DFT results

According to HISS, a Si dangling bond (backed by three C) near the interface of SiO2 on 4H-SiC(11-20) (0.8 Å into the 4H-SiC from interface 1, total charge 0, reaction: Si-H + H2O → Si-OH + H2) (remark: one path at one site in one model; more than one step, with one saddle converged; the reactants have a lower arrangement; not checked against measurements) has a forward activation energy of 1.75 eV.

According to r2SCAN+rVV10, a near-interface Si dangling bond with Si-Ge, Si-O and Si-Si back bonds in the stack of SiO2 on Si0.5Ge0.5(001) biaxially strained to match Si (0.7 Å into the Si0.5Ge0.5 from interface 2, total charge 0, reaction: Si-H + H′2 → Si-H′ + HH′) (remark: one path at one site in one model; the reactants have a lower arrangement; the same calculation in HSE06 missed its lab check) has a forward activation energy of 1.58 eV.